1. V₃Mn₃Sn₂ [Pm], +1% strain applied along the [010] axis: LDA density of states within about 0.2 eV of the Fermi level 1.006 states/eV per atom, spin polarisation near the Fermi level 7.82 %, largest spin moment on one atom 1.373 μB